At the DFT-r2SCAN level, Co₆Ta₂C [Fm3̄m, no. 225] shows a G of 109 GPa and an elastic modulus of 285 GPa.

At the r2SCAN+rVV10 level, CrB-type ZrAl [Cmcm] shows a G of 76 GPa and an elastic modulus of 188 GPa.

According to r2SCAN+rVV10, AlInTi₄N₂ [P3̄m1, no. 164] has a G of 119 GPa and an elastic modulus of 288 GPa.

At the r2SCAN+rVV10 level, Ga₄HgAs₄S [R3m, no. 160] shows a G of 40 GPa and an elastic modulus of 101 GPa.